Calculations on the CdBe4Te5(100) surface (I-4m2, tetragonal) with r²SCAN yield a γ_surf of 0.37 J/m2.
Calculations on Ga4GeSb2Te (I-42m, tetragonal) with the study of doping limits (r2SCAN+rVV10, against HSE06's band edges) yield an E_CBM − E_pin for n-type doping of 0.57 eV and a p-type dopability limit above the valence band edge of -0.05 eV.
Calculations on Suzuki-type Li6MgBr8 with HSE06 yield a theoretical minimum direct band gap of 6.01 eV.
With r²SCAN, we obtain for Ta3Mo2Os (Cmmm, orthorhombic) a density of 15.64 g/cm³, an E_hull (compound itself excluded from the hull) of 15 meV atom⁻¹, a cohesive energy of 7.57 eV per atom and a N(E_F) of 0.52 per eV per atom.
With r²SCAN, we obtain for Na5H7Se4O18 (P-1, triclinic) an ε_∞ (r2SCAN) of 2.43.
With r²SCAN, we obtain for LuIn3Al8P12 (P1, triclinic) an average volume per atom of 22.3 A^3/atom.
With r²SCAN, we obtain for the SbB3O6(20-1) surface (C2, monoclinic) an ionization potential (IP) of 7.76 eV.
Calculations on Na2GeTeO6 (P-31c) with HSE06 yield a theoretical minimum direct band gap of 5.12 eV and a theoretical band gap including spin-orbit coupling of 5.02 eV.